Calculated properties

HSE06 + SOC gives the In dopant occupying Si site 4 in plane 2 of an amorphous Ti0.50Si0.50 contact to Si (1 Ti and 4 Si nearest neighbors, sample 19) a segregation energy E_seg from the bulk of -1.27 eV and an electron injection barrier shift of 0.345 eV.